Relaxed structures from a DFT study of these cases:
- B on Si's site with added H near the interface of HfO2 on Si(001)
- B on Si's site near the interface of HfO2 on Si(001)

They can include metastable forms and reference structures, such as a clean host or a free molecule. Learned potentials proposed many of the starting structures, and made any amorphous part.

A periodic cell (BH5Hf39O90Si103), relaxed in r2SCAN:
238
Lattice="10.8885 0 0 0 10.8885 0 -0.3885 -0.5417 31.6355" pbc="T T T"
O 1.334 9.357 0.164
O 1.171 4.133 0.29
Si 7.63 8.387 0.388
Si 0.163 10.486 0.403
Si 5.355 10.719 0.434
Si 2.401 3.075 0.552
Si 7.451 3.187 0.744
Si 5.836 4.982 0.726
Si 10.859 5.189 0.66
Si 2.395 8.23 0.702
Si 1.233 1.314 1.695
Si 9.32 9.482 1.686
Si 6.532 1.346 1.846
Si 3.971 4.127 1.922
Si 6.706 6.796 1.914
Si 3.925 9.518 1.897
Si 9.295 4.037 1.952
Si 1.139 6.749 1.971
Si 8.015 -0.013 3.106
Si 2.544 0.022 3.208
Si 10.728 2.611 3.159
Si 5.278 8.127 3.231
Si 10.606 8.147 3.19
Si 5.217 2.682 3.276
Si 2.585 5.449 3.283
Si 8.047 5.475 3.341
Si 9.347 1.308 4.544
Si 1.191 4.024 4.549
Si 1.123 9.507 4.519
Si 6.674 9.511 4.519
Si 3.858 1.377 4.636
Si 6.597 4.073 4.612
Si 3.919 6.812 4.636
Si 9.407 6.805 4.689
Si 5.327 0.018 5.871
Si 10.691 -0.033 5.927
Si 8.003 2.694 5.912
Si 2.434 8.092 5.918
Si 2.54 2.758 6.007
Si 5.208 5.398 6.013
Si 10.81 5.419 5.981
Si 7.997 8.179 5.957
Si 3.692 9.717 7.033
Si 1.139 1.368 7.277
Si 6.631 1.36 7.308
Si 9.393 4.041 7.264
Si 6.68 6.742 7.275
Si 9.381 9.484 7.325
Si 3.755 4.2 7.474
Si 1.346 6.619 7.474
H 4.495 8.701 7.933
Si 2.504 0.029 8.64
Si 5.236 2.737 8.646
Si 8.049 5.395 8.624
Si 10.757 8.078 8.649
Si 8.008 -0.025 8.667
Si 10.758 2.755 8.666
B 2.561 5.407 8.671
Si 5.426 7.854 8.898
Si 1.343 4.194 9.88
Si 3.757 6.552 9.936
Si 3.906 1.333 10.006
Si 9.394 1.365 10.005
Si 6.665 4.066 9.979
Si 9.378 6.746 10.025
Si 1.217 9.474 9.983
Si 6.637 9.496 10.059
Si -0.115 -0.013 11.327
Si 2.54 2.72 11.337
Si 8.033 2.738 11.341
Si -0.103 5.389 11.349
Si 2.586 8.096 11.316
Si 5.223 -0.044 11.383
Si 5.274 5.369 11.352
Si 7.975 8.069 11.378
Si 6.593 1.417 12.621
Si 9.376 9.493 12.588
Si 3.943 4.003 12.726
Si 1.248 6.764 12.71
Si 1.211 1.343 12.754
Si 9.404 4.056 12.756
Si 6.607 6.711 12.78
Si 3.886 9.446 12.759
Si 7.997 0.034 13.805
Si 10.705 8.14 13.953
Si 5.281 2.677 14.133
Si 2.656 5.404 14.082
Si 5.227 8.071 14.134
Si 2.55 -0.038 14.151
Si -0.114 2.72 14.153
Si 8.009 5.358 14.166
Si 6.69 9.58 15.145
Si 9.252 1.314 15.291
Si 9.472 6.756 15.393
Si 1.133 9.421 15.416
Si 1.322 4.084 15.507
Si 3.967 1.281 15.552
Si 6.613 4.015 15.59
Si 3.929 6.712 15.63
Si 8.123 8.332 16.426
Si 10.337 10.595 16.55
Si 1.991 7.615 16.647
Si 5.561 -0.028 16.743
Si 0.342 5.859 16.705
Si 7.693 2.284 16.777
Si 2.92 2.949 16.88
Si 5.156 5.193 17.093
O 9.19 9.476 17.191
O 6.644 1.098 17.315
O 6.992 7.64 17.326
O 4.047 4.001 17.554
O 10.593 0.422 18.014
H 8.391 2.824 17.97
O 5.014 9.881 17.961
H 2.172 8.044 18.052
O -0.014 5.416 18.218
O 2.357 2.318 18.282
O 5.739 5.747 18.525
Hf 5.977 7.996 19.024
Hf 9.23 10.228 19.299
O 7.716 8.984 19.401
Hf 0.997 1.395 19.455
O 1.674 10.292 19.538
O 3.91 7.885 19.573
Hf 3.679 9.996 19.701
O 10.578 2.838 19.779
O 8.582 6.151 19.845
O 8.086 0.896 19.876
O 4.332 1.059 19.926
O 5.975 3.011 20.028
Hf 10.118 4.859 19.962
Hf 3.941 3.166 20.199
O 10.113 8.744 20.302
Hf 6.83 4.955 20.437
O 2.48 4.557 20.478
O 8.506 3.776 20.649
O 5.488 9.724 20.622
O 6.517 7.126 20.737
O 10.487 0.377 20.777
Hf 6.249 0.892 20.77
O 4.815 5.059 21.047
O 2.087 1.968 21.064
Hf 3.338 6.617 21.133
Hf 8.381 7.85 21.167
Hf 9.211 2.01 21.375
O 0.347 5.281 21.541
Hf 0.859 9.582 21.475
O 1.522 7.648 21.577
O 2.953 10.071 21.632
O 7.623 9.904 21.885
O 7.312 1.942 22.178
O 4.047 2.882 22.235
Hf 1.664 3.812 22.279
O 4.423 7.668 22.326
O 9.141 6.356 22.417
O 6.903 4.95 22.488
O 5.245 0.474 22.642
O -0.223 2.827 22.555
Hf 3.2 0.871 22.741
Hf 5.698 9.117 22.751
O 3.036 5.436 22.931
O 10.188 8.743 22.852
Hf 0.163 6.77 22.999
Hf 5.021 4.532 23.217
O 7.415 7.968 23.242
O 1.077 -0.24 23.26
O 9.223 0.775 23.4
O 2.041 2.264 23.68
Hf 8.622 9.76 23.715
Hf 7.838 6.015 24.015
Hf 0.211 1.485 24.088
Hf 6.79 1.494 24.09
O 0.865 5.046 24.06
O 1.643 7.734 24.346
O 5.998 3.254 24.394
O 6.674 10.361 24.433
O 3.307 -0.247 24.491
O 5.73 5.997 24.513
O 9.939 6.663 24.84
O 4.969 8.594 24.753
Hf 2.621 5.995 24.949
O 3.669 4.242 25.091
O 8.549 4.426 25.215
Hf 1.663 9.583 25.266
O 0.254 2.866 25.542
O 5.132 1.346 25.591
O 8.866 9.622 25.706
O 0.732 0.407 25.796
O 7.998 1.519 25.767
Hf 10.519 4.81 25.77
O 7.655 7.051 25.84
Hf 4.792 10.282 25.891
Hf 5.678 7.26 26.096
Hf 4.381 2.998 26.412
O 1.416 5.662 26.549
O 3.665 6.834 26.491
Hf 9.415 7.778 26.572
O 0.355 8.715 26.732
Hf 7.801 3.293 26.848
O 3.061 9.494 26.785
O 5.94 4.188 26.9
O 6.234 9.204 27.051
Hf 8.015 -0.13 27.312
Hf 0.483 1.832 27.363
O 2.513 2.699 27.35
O 9.778 3.388 27.36
O 9.898 5.998 27.514
O 4.501 0.332 27.941
O 9.825 0.501 27.867
O 7.102 1.704 28.022
Hf 2.338 6.672 28.121
O 6.123 6.736 28.113
O 8.904 8.903 28.219
O 1.44 0.227 28.552
O 7.83 4.33 28.744
O 3.68 5.294 28.687
Hf -0.065 9.727 28.694
O 4.738 2.957 28.783
Hf 3.128 9.937 28.805
Hf 5.861 4.894 28.886
Hf 10.092 4.631 29.025
O 1.647 8.468 29.002
O 0.533 2.982 29.096
O 6.941 -0.441 29.195
Hf 2.509 3.626 29.164
O 1.204 5.374 29.19
O 4.385 8.449 29.246
Hf 6.366 8.483 29.178
Hf 5.641 1.169 29.282
O 7.482 7.363 30.498
O 10.217 10.251 30.521
O 4.428 -0.025 30.652
O 2.771 2.437 30.752
O 5.379 4.884 30.807
H 7.284 2.308 30.902
O 9.767 5.114 30.922
H 2.675 7.014 31.188
O 6.077 9.021 31.593

A periodic cell (BH5Hf39O90Si103, charge -1, net moment 1 μB), relaxed in r2SCAN:
238
Lattice="10.8885 0 0 0 10.8885 0 -0.3885 -0.5417 31.6355" pbc="T T T"
O 1.331 9.332 0.155
O 1.188 4.122 0.276
Si 7.637 8.365 0.39
Si 0.169 10.47 0.412
Si 5.353 10.693 0.433
Si 2.412 3.058 0.555
Si 7.449 3.17 0.744
Si 5.838 4.967 0.734
Si 10.874 5.173 0.664
Si 2.395 8.21 0.703
Si 1.245 1.295 1.701
Si 9.329 9.465 1.696
Si 6.534 1.324 1.841
Si 9.305 4.018 1.946
Si 3.978 4.1 1.935
Si 6.711 6.781 1.918
Si 3.926 9.495 1.9
Si 1.147 6.731 1.98
Si 8.015 -0.031 3.111
Si 2.554 0.001 3.22
Si 10.736 2.596 3.16
Si 5.285 8.111 3.24
Si 10.631 8.137 3.21
Si 5.221 2.647 3.29
Si 2.591 5.429 3.292
Si 8.06 5.458 3.34
Si 9.357 1.292 4.543
Si 6.667 9.508 4.532
Si 1.199 4.004 4.561
Si 6.61 4.052 4.608
Si 3.921 6.789 4.643
Si 1.16 9.481 4.555
Si 3.877 1.329 4.66
Si 9.415 6.796 4.694
Si 5.295 -0.047 5.93
Si 10.702 -0.046 5.927
Si 8.012 2.679 5.912
Si 7.983 8.155 5.946
Si 2.549 2.724 6.004
Si 5.227 5.38 6.006
Si 10.807 5.41 5.992
Si 2.52 8.115 5.967
Si 1.165 1.33 7.287
Si 6.629 1.343 7.294
Si 9.385 4.039 7.268
Si 6.626 6.782 7.287
Si 3.917 9.48 7.277
Si 9.336 9.505 7.302
Si 3.779 4.159 7.461
Si 1.439 6.599 7.47
Si 2.55 -0.033 8.612
Si 5.246 2.714 8.638
Si 8.02 5.418 8.602
Si 10.721 8.13 8.648
Si 7.983 -0.021 8.67
Si 10.767 2.739 8.656
B 2.602 5.35 8.664
Si 5.21 8.07 8.651
H 1.589 7.64 8.755
Si 1.355 4.178 9.864
Si 3.78 6.599 9.863
Si 3.896 1.318 9.995
Si 9.378 1.376 9.993
Si 6.655 4.077 9.965
Si 9.378 6.741 10.006
Si 1.198 9.518 10.002
Si 6.587 9.459 9.994
Si -0.138 0.024 11.335
Si 2.545 2.72 11.327
Si 8.023 2.752 11.326
Si -0.092 5.39 11.328
Si 5.263 5.406 11.308
Si 2.573 8.092 11.284
Si 7.96 8.084 11.331
Si 5.234 -0.051 11.357
Si 6.589 1.419 12.604
Si 9.358 9.497 12.564
Si 3.95 4.025 12.695
Si 9.406 4.063 12.738
Si 6.61 6.719 12.749
Si 1.249 6.77 12.695
Si 3.881 9.447 12.732
Si 1.21 1.359 12.753
Si 7.992 0.041 13.793
Si 10.697 8.148 13.928
Si 2.552 -0.035 14.134
Si -0.112 2.734 14.149
Si 5.277 2.69 14.11
Si 2.656 5.408 14.066
Si 8.01 5.369 14.144
Si 5.227 8.075 14.109
Si 6.685 9.586 15.132
Si 9.252 1.321 15.279
Si 9.473 6.764 15.377
Si 1.128 9.426 15.394
Si 3.966 1.29 15.538
Si 1.325 4.095 15.504
Si 6.614 4.022 15.57
Si 3.932 6.717 15.615
Si 8.126 8.341 16.408
Si 10.339 10.603 16.536
Si 1.994 7.627 16.63
Si 5.561 -0.021 16.731
Si 0.345 5.873 16.696
Si 7.69 2.29 16.76
Si 2.927 2.957 16.874
Si 5.162 5.199 17.081
O 9.19 9.486 17.187
O 6.643 1.105 17.311
O 7.005 7.649 17.325
O 4.057 4.005 17.561
O 10.603 0.424 18.008
H 8.383 2.833 17.957
H 2.176 8.065 18.034
O 5.021 9.889 17.962
O -0.011 5.433 18.215
O 2.372 2.329 18.287
O 5.75 5.752 18.518
Hf 5.985 8.001 19.011
Hf 9.236 10.231 19.289
Hf 1.004 1.399 19.443
O 7.721 8.989 19.404
O 1.683 10.298 19.538
O 3.918 7.891 19.573
Hf 3.689 10.001 19.694
O 10.586 2.844 19.774
O 8.59 6.157 19.849
O 8.092 0.897 19.874
O 4.335 1.066 19.927
O 5.978 3.015 20.031
Hf 10.128 4.865 19.953
Hf 3.941 3.173 20.18
O 10.117 8.751 20.304
Hf 6.835 4.963 20.428
O 2.485 4.566 20.475
O 8.512 3.78 20.638
O 5.494 9.736 20.625
O 6.522 7.131 20.73
O 10.494 0.383 20.772
Hf 6.254 0.904 20.766
O 4.82 5.067 21.04
O 2.089 1.974 21.059
Hf 3.348 6.625 21.13
Hf 8.384 7.855 21.165
Hf 9.22 2.016 21.366
O 0.352 5.284 21.54
Hf 0.867 9.59 21.472
O 1.529 7.654 21.575
O 2.961 10.076 21.63
O 7.629 9.906 21.89
O 7.326 1.946 22.176
O 4.044 2.895 22.225
Hf 1.674 3.816 22.275
O 4.432 7.673 22.327
O 9.149 6.365 22.421
O 6.909 4.958 22.482
O 5.253 0.488 22.642
O -0.217 2.831 22.552
Hf 3.207 0.879 22.734
Hf 5.705 9.126 22.751
O 3.044 5.442 22.93
O 10.2 8.75 22.858
Hf 0.173 6.775 22.998
Hf 5.027 4.537 23.21
O 7.42 7.97 23.241
O 1.087 -0.23 23.254
O 9.23 0.776 23.405
O 2.049 2.27 23.677
Hf 8.63 9.761 23.717
Hf 7.847 6.016 24.016
Hf 0.219 1.491 24.086
Hf 6.803 1.497 24.09
O 0.875 5.051 24.061
O 1.655 7.739 24.345
O 5.999 3.252 24.379
O 6.679 10.364 24.43
O 3.319 -0.238 24.488
O 5.74 5.997 24.514
O 9.95 6.665 24.842
O 4.978 8.597 24.757
Hf 2.631 5.998 24.952
O 3.679 4.246 25.095
O 8.558 4.428 25.219
Hf 1.674 9.587 25.267
O 0.265 2.871 25.542
O 5.146 1.35 25.603
O 8.866 9.623 25.709
O 0.741 0.412 25.792
O 8.004 1.52 25.771
Hf 10.531 4.815 25.774
O 7.667 7.055 25.839
Hf 4.798 10.285 25.897
Hf 5.691 7.264 26.1
Hf 4.392 3.001 26.418
O 3.678 6.838 26.492
O 1.429 5.671 26.554
Hf 9.428 7.781 26.574
O 0.361 8.724 26.722
O 3.067 9.503 26.785
Hf 7.816 3.289 26.858
O 5.957 4.183 26.901
O 6.239 9.202 27.055
Hf 8.023 -0.136 27.322
Hf 0.495 1.833 27.363
O 2.525 2.698 27.354
O 9.794 3.391 27.362
O 9.908 6.002 27.517
O 4.514 0.325 27.95
O 9.835 0.504 27.868
O 7.116 1.697 28.033
Hf 2.368 6.677 28.132
O 6.137 6.731 28.114
O 8.919 8.906 28.22
O 1.451 0.228 28.551
O 7.845 4.325 28.748
O 3.699 5.284 28.682
Hf -0.055 9.73 28.703
O 4.754 2.949 28.78
Hf 3.138 9.939 28.819
Hf 5.877 4.888 28.896
Hf 10.113 4.633 29.031
O 1.649 8.471 28.997
O 0.547 2.981 29.096
O 6.947 -0.453 29.2
Hf 2.522 3.621 29.173
O 1.224 5.374 29.189
O 4.366 8.413 29.218
Hf 6.356 8.472 29.194
Hf 5.655 1.164 29.296
O 7.486 7.346 30.491
O 10.23 10.248 30.525
O 4.423 -0.062 30.636
O 2.785 2.422 30.75
O 5.384 4.869 30.809
H 7.266 2.296 30.893
O 9.788 5.109 30.922
H 2.669 6.997 31.182
O 6.074 8.995 31.57

A periodic cell (BH5Hf39O90Si103, charge -1, net moment 1 μB), relaxed in r2SCAN:
238
Lattice="10.8885 0 0 0 10.8885 0 -0.3885 -0.5417 31.6355" pbc="T T T"
O 1.332 9.336 0.156
O 1.183 4.12 0.275
Si 7.634 8.365 0.388
Si 0.167 10.471 0.411
Si 5.35 10.692 0.432
Si 2.408 3.058 0.553
Si 7.443 3.169 0.741
Si 5.832 4.967 0.73
Si 10.87 5.172 0.662
Si 2.394 8.213 0.704
Si 1.242 1.294 1.702
Si 9.326 9.464 1.694
Si 6.531 1.323 1.84
Si 9.299 4.016 1.943
Si 3.974 4.1 1.932
Si 6.705 6.781 1.915
Si 3.926 9.496 1.903
Si 1.145 6.73 1.976
Si 8.011 -0.033 3.111
Si 2.551 0.001 3.221
Si 10.73 2.594 3.16
Si 5.283 8.11 3.243
Si 10.629 8.136 3.208
Si 5.215 2.647 3.288
Si 2.588 5.429 3.289
Si 8.052 5.456 3.335
Si 9.354 1.287 4.546
Si 6.668 9.507 4.537
Si 1.192 4.004 4.555
Si 6.604 4.05 4.606
Si 3.915 6.792 4.644
Si 1.161 9.479 4.558
Si 3.873 1.33 4.661
Si 9.411 6.789 4.685
Si 5.287 -0.052 5.929
Si 10.701 -0.054 5.931
Si 8.005 2.675 5.912
Si 7.996 8.157 5.95
Si 2.542 2.727 6.005
Si 5.222 5.383 6.003
Si 10.809 5.408 5.981
Si 2.504 8.1 5.979
Si 1.164 1.325 7.288
Si 6.625 1.334 7.292
Si 9.383 4.037 7.26
Si 6.636 6.775 7.279
Si 3.908 9.472 7.275
Si 9.375 9.473 7.324
Si 3.761 4.177 7.459
Si 1.358 6.61 7.462
Si 2.549 -0.038 8.618
Si 5.236 2.718 8.635
B 2.558 5.38 8.65
Si 8.019 5.411 8.601
Si 5.23 8.075 8.636
Si 10.763 8.076 8.647
Si 7.994 -0.033 8.664
Si 10.76 2.737 8.651
H 2.648 7.885 9.588
Si 3.782 6.595 9.817
Si 1.34 4.184 9.86
Si 3.886 1.325 9.993
Si 9.365 1.382 9.99
Si 6.65 4.073 9.96
Si 9.36 6.75 10.004
Si 1.174 9.522 9.995
Si 6.587 9.463 9.993
Si 5.233 -0.041 11.349
Si 10.727 0.029 11.322
Si 2.533 2.723 11.319
Si 8.013 2.754 11.32
Si -0.119 5.384 11.317
Si 5.266 5.39 11.315
Si 2.55 8.126 11.311
Si 7.945 8.082 11.331
Si 6.586 1.423 12.603
Si 9.345 9.497 12.556
Si 1.196 1.359 12.74
Si 3.942 4.017 12.69
Si 9.394 4.059 12.737
Si 1.237 6.749 12.682
Si 6.604 6.716 12.747
Si 3.896 9.462 12.738
Si 7.988 0.04 13.788
Si 10.692 8.152 13.909
Si 2.541 -0.025 14.126
Si -0.12 2.731 14.143
Si 5.272 2.69 14.107
Si 2.656 5.403 14.058
Si 8.002 5.368 14.142
Si 5.225 8.069 14.106
Si 6.679 9.586 15.127
Si 9.246 1.319 15.276
Si 9.471 6.766 15.365
Si 1.123 9.425 15.38
Si 3.959 1.292 15.534
Si 1.318 4.096 15.496
Si 6.607 4.022 15.568
Si 3.925 6.717 15.609
Si 8.123 8.341 16.401
Si 10.335 10.601 16.53
Si 1.988 7.629 16.621
Si 5.552 -0.023 16.726
Si 0.34 5.874 16.689
Si 7.683 2.288 16.756
Si 2.921 2.96 16.869
Si 5.156 5.199 17.078
O 9.187 9.484 17.182
O 6.635 1.103 17.304
O 7.004 7.647 17.32
O 4.049 4.008 17.558
O 10.602 0.42 18.002
H 8.375 2.83 17.953
H 2.173 8.074 18.023
O 5.016 9.886 17.957
O -0.017 5.433 18.208
O 2.365 2.329 18.281
O 5.745 5.753 18.513
Hf 5.982 7.999 19.006
Hf 9.233 10.229 19.284
Hf 1 1.397 19.438
O 7.718 8.987 19.399
O 1.68 10.296 19.535
O 3.914 7.889 19.569
Hf 3.686 9.999 19.691
O 10.582 2.842 19.769
O 8.587 6.155 19.846
O 8.088 0.895 19.87
O 4.332 1.064 19.922
Hf 10.125 4.864 19.947
O 5.974 3.015 20.027
Hf 3.937 3.172 20.177
O 10.114 8.75 20.299
Hf 6.832 4.961 20.425
O 2.481 4.565 20.471
O 8.509 3.779 20.634
O 5.49 9.734 20.621
O 6.519 7.13 20.726
O 10.49 0.382 20.767
Hf 6.25 0.903 20.762
O 4.817 5.066 21.036
O 2.085 1.973 21.054
Hf 3.345 6.624 21.127
Hf 8.38 7.854 21.161
Hf 9.216 2.015 21.362
O 0.347 5.283 21.535
Hf 0.864 9.589 21.468
O 1.525 7.653 21.571
O 2.958 10.074 21.627
O 7.626 9.904 21.885
O 7.322 1.944 22.173
O 4.04 2.893 22.221
Hf 1.669 3.815 22.271
O 4.429 7.672 22.323
O 9.145 6.364 22.417
O -0.221 2.829 22.548
O 6.906 4.956 22.479
O 5.249 0.487 22.638
Hf 3.203 0.877 22.731
Hf 5.701 9.125 22.748
O 3.04 5.441 22.926
O 10.197 8.749 22.853
Hf 0.169 6.773 22.994
Hf 5.023 4.536 23.207
O 7.416 7.969 23.238
O 1.084 -0.231 23.25
O 9.227 0.774 23.4
O 2.045 2.269 23.673
Hf 8.627 9.76 23.713
Hf 7.843 6.015 24.013
Hf 0.215 1.489 24.083
Hf 6.799 1.495 24.087
O 0.87 5.049 24.057
O 1.651 7.737 24.341
O 5.993 3.25 24.376
O 6.676 10.363 24.425
O 3.315 -0.239 24.485
O 5.737 5.996 24.511
O 9.947 6.664 24.838
O 4.975 8.597 24.754
Hf 2.627 5.997 24.949
O 3.675 4.245 25.091
O 8.554 4.426 25.216
Hf 1.67 9.586 25.264
O 0.262 2.869 25.538
O 5.143 1.348 25.6
O 8.863 9.622 25.705
O 0.737 0.411 25.788
O 8 1.519 25.767
Hf 10.527 4.814 25.77
O 7.664 7.054 25.836
Hf 4.793 10.283 25.895
Hf 5.688 7.263 26.097
Hf 4.389 3.001 26.414
O 3.674 6.837 26.488
O 1.425 5.67 26.55
Hf 9.425 7.78 26.571
O 0.358 8.722 26.719
O 3.063 9.502 26.782
Hf 7.814 3.287 26.856
O 5.954 4.181 26.898
O 6.236 9.201 27.052
Hf 8.02 -0.138 27.32
Hf 0.492 1.831 27.36
O 2.522 2.696 27.35
O 9.792 3.39 27.358
O 9.905 6 27.514
O 4.511 0.323 27.948
O 9.832 0.503 27.864
O 7.113 1.695 28.03
Hf 2.365 6.676 28.129
O 6.135 6.729 28.111
O 8.916 8.905 28.217
O 1.448 0.226 28.547
O 7.842 4.323 28.745
O 3.696 5.282 28.677
Hf -0.058 9.729 28.701
O 4.751 2.947 28.778
Hf 3.135 9.938 28.818
Hf 5.873 4.887 28.892
Hf 10.111 4.632 29.028
O 1.645 8.469 28.995
O 0.545 2.979 29.093
O 6.944 -0.455 29.197
Hf 2.52 3.619 29.17
O 1.222 5.373 29.186
O 4.362 8.41 29.214
Hf 6.353 8.471 29.192
Hf 5.653 1.162 29.294
O 7.483 7.346 30.49
O 10.229 10.247 30.523
O 4.42 -0.064 30.634
O 2.781 2.421 30.747
O 5.379 4.87 30.805
H 7.259 2.293 30.89
O 9.784 5.107 30.919
H 2.67 7.003 31.182
O 6.07 8.994 31.567

A periodic cell (BH5Hf39O90Si103), relaxed in r2SCAN:
238
Lattice="10.8885 0 0 0 10.8885 0 -0.3885 -0.5417 31.6355" pbc="T T T"
O 1.319 9.327 0.158
O 1.162 4.109 0.287
Si 7.626 8.365 0.387
Si 0.154 10.462 0.403
Si 5.347 10.697 0.429
Si 2.392 3.051 0.547
Si 7.431 3.166 0.735
Si 5.817 4.961 0.723
Si 10.851 5.166 0.658
Si 2.384 8.202 0.691
Si 1.227 1.285 1.69
Si 9.317 9.46 1.692
Si 6.522 1.323 1.842
Si 9.28 4.01 1.937
Si 3.96 4.093 1.925
Si 6.686 6.777 1.903
Si 3.916 9.488 1.885
Si 1.131 6.725 1.967
Si 8.002 -0.035 3.106
Si 10.71 2.582 3.142
Si 2.536 -0.015 3.2
Si 5.27 8.108 3.232
Si 10.617 8.129 3.199
Si 5.201 2.644 3.281
Si 2.574 5.424 3.276
Si 8.026 5.45 3.32
Si 9.34 1.283 4.54
Si 1.173 3.992 4.526
Si 1.147 9.472 4.545
Si 6.657 9.502 4.527
Si 3.86 1.31 4.635
Si 6.585 4.048 4.6
Si 3.901 6.789 4.627
Si 9.381 6.785 4.661
Si 5.279 -0.053 5.915
Si 10.686 -0.065 5.918
Si 7.983 2.669 5.901
Si 10.761 5.381 5.936
Si 7.981 8.153 5.941
Si 2.512 2.694 5.961
Si 5.201 5.385 5.992
Si 2.492 8.092 5.963
Si 1.146 1.313 7.272
Si 6.609 1.336 7.29
Si 9.354 4.03 7.25
Si 6.625 6.766 7.271
Si 3.884 9.489 7.256
Si 9.362 9.468 7.317
Si 3.74 4.128 7.399
Si 1.279 6.607 7.395
B 2.361 5.221 8.489
Si 2.546 -0.024 8.611
Si 5.218 2.72 8.639
Si 10.715 2.701 8.628
Si 8.015 5.42 8.604
Si 10.747 8.068 8.644
Si 5.285 8.163 8.6
Si 7.996 -0.024 8.661
H 3.095 5.931 9.359
Si 1.259 4.122 9.866
Si 3.884 1.323 10
Si 9.369 1.356 10.004
Si 6.653 4.073 9.953
Si 9.357 6.75 10.014
Si 1.205 9.495 9.966
Si 6.614 9.502 10.024
Si 4.084 6.925 10.167
Si -0.126 -0.005 11.324
Si 2.53 2.722 11.324
Si 8.02 2.753 11.331
Si -0.122 5.394 11.333
Si 5.23 -0.025 11.373
Si 5.346 5.38 11.406
Si 7.957 8.091 11.353
Si 2.546 8.19 11.395
Si 6.589 1.434 12.62
Si 9.361 9.501 12.578
Si 3.924 4.031 12.711
Si 1.239 6.755 12.711
Si 1.204 1.355 12.754
Si 9.395 4.067 12.753
Si 6.651 6.744 12.819
Si 3.898 9.509 12.802
Si 7.994 0.05 13.803
Si 10.695 8.148 13.944
Si 5.272 2.701 14.121
Si 2.652 5.419 14.091
Si 5.228 8.091 14.145
Si 2.543 -0.001 14.179
Si -0.121 2.732 14.151
Si 8.028 5.37 14.191
Si 6.691 9.601 15.151
Si 9.248 1.327 15.293
Si 9.482 6.772 15.41
Si 1.124 9.429 15.411
Si 1.315 4.096 15.511
Si 3.968 1.313 15.562
Si 6.605 4.029 15.589
Si 3.93 6.73 15.635
Si 8.119 8.346 16.43
Si 10.332 -0.282 16.551
Si 1.994 7.633 16.65
Si 5.558 -0.01 16.747
Si 0.351 5.874 16.718
Si 7.687 2.299 16.778
Si 2.917 2.969 16.889
Si 5.155 5.21 17.098
O 9.185 9.49 17.194
O 6.642 1.115 17.321
O 6.983 7.652 17.323
O 4.039 4.026 17.558
O 10.595 0.429 18.015
H 8.384 2.849 17.968
O 5.008 9.896 17.959
H 2.181 8.071 18.051
O -0.003 5.425 18.229
O 2.357 2.33 18.286
O 5.742 5.759 18.527
Hf 5.978 8.001 19.032
Hf 9.232 10.233 19.303
O 7.72 8.985 19.401
Hf 0.999 1.401 19.459
O 1.675 10.297 19.537
O 3.911 7.889 19.573
Hf 3.679 10 19.702
O 10.577 2.842 19.779
O 8.582 6.152 19.843
O 8.086 0.899 19.877
O 4.332 1.063 19.927
O 5.976 3.015 20.028
Hf 10.119 4.862 19.968
Hf 3.943 3.17 20.206
O 10.116 8.747 20.302
Hf 6.833 4.957 20.442
O 2.482 4.559 20.483
O 5.492 9.727 20.618
O 8.508 3.779 20.655
O 6.521 7.129 20.742
O 10.488 0.381 20.778
Hf 6.249 0.896 20.77
O 4.817 5.062 21.049
O 2.088 1.971 21.068
Hf 3.339 6.619 21.136
Hf 8.386 7.854 21.171
Hf 9.211 2.011 21.379
O 0.349 5.282 21.545
Hf 0.861 9.583 21.476
O 1.524 7.649 21.578
O 2.954 10.072 21.632
O 7.628 9.901 21.884
O 7.312 1.942 22.18
O 4.049 2.883 22.239
Hf 1.666 3.814 22.285
O 4.424 7.671 22.327
O 9.142 6.357 22.416
O 6.904 4.949 22.491
O 5.246 0.472 22.642
O -0.221 2.828 22.557
Hf 3.2 0.87 22.745
Hf 5.702 9.117 22.753
O 3.039 5.438 22.934
O 10.19 8.744 22.852
Hf 0.165 6.771 23.002
Hf 5.022 4.533 23.222
O 7.419 7.969 23.244
O 1.079 -0.238 23.258
O 9.225 0.775 23.399
O 2.043 2.264 23.683
Hf 8.625 9.761 23.719
Hf 7.841 6.014 24.018
Hf 0.212 1.485 24.09
Hf 6.79 1.493 24.094
O 0.867 5.045 24.062
O 1.643 7.734 24.346
O 5.997 3.253 24.397
O 6.677 10.359 24.43
O 3.307 -0.248 24.493
O 5.733 5.997 24.514
O 9.939 6.661 24.84
O 4.972 8.594 24.754
Hf 2.622 5.995 24.954
O 3.671 4.242 25.093
O 8.55 4.424 25.217
Hf 1.663 9.581 25.27
O 0.256 2.865 25.544
O 5.132 1.342 25.593
O 8.866 9.62 25.708
O 0.73 0.404 25.795
O 7.998 1.515 25.768
Hf 10.52 4.808 25.772
O 7.657 7.049 25.842
Hf 4.79 10.279 25.896
Hf 5.68 7.26 26.099
Hf 4.382 2.995 26.414
O 3.666 6.835 26.492
O 1.417 5.663 26.552
Hf 9.416 7.775 26.575
O 0.354 8.713 26.732
O 3.06 9.493 26.787
Hf 7.802 3.289 26.851
O 5.941 4.184 26.901
O 6.234 9.2 27.052
Hf 8.015 -0.136 27.317
O 2.513 2.694 27.35
Hf 0.484 1.828 27.364
O 9.779 3.384 27.361
O 9.898 5.995 27.515
O 4.502 0.324 27.943
O 9.825 0.498 27.869
O 7.101 1.698 28.023
Hf 2.345 6.67 28.127
O 6.125 6.73 28.113
O 8.904 8.899 28.22
O 1.44 0.222 28.553
O 7.831 4.323 28.745
O 3.683 5.285 28.68
Hf -0.064 9.723 28.697
O 4.738 2.948 28.778
Hf 3.129 9.933 28.812
Hf 5.863 4.888 28.888
Hf 10.096 4.626 29.026
O 1.645 8.465 29.003
O 0.535 2.977 29.095
O 6.94 -0.449 29.197
Hf 2.511 3.619 29.165
O 1.208 5.369 29.191
O 4.377 8.432 29.236
Hf 6.361 8.475 29.183
Hf 5.643 1.163 29.285
O 7.479 7.345 30.494
O 10.212 10.238 30.522
O 4.421 -0.046 30.646
O 2.767 2.421 30.748
O 5.36 4.864 30.804
H 7.257 2.287 30.89
O 9.764 5.102 30.921
H 2.657 6.985 31.173
O 6.075 9.003 31.583
